DFT results

When a surface Cl atom (bonded to Ru of the adsorbate; 2.3 Å above the adsorbate-free surface's top heavy atom) beside reacted RuO4 (split into ClO2Ru (with Cl from the slab, on Si) and 2 × O (on Si)) on Cl/Si(111) (1 ML, one Cl on each top Si) (coverage 0.87 per nm²) is calculated with r²SCAN+rVV10 (remark: other products may be lower), the Cl–Ru(ads) bond length is 2.21 Å.